DFT results

CuPt-ordered Ga0.5Al0.5As in No. 160
functional: PBE
cell volume per atom: 23.8 A^3/atom